Simulation summary

compound  symmetry  case  functional  volume [Å³ per atom]
BiHgLiF$_6$  P3, trigonal  -0.5% axial strain in the [0001] direction  r2SCAN meta-GGA  12.2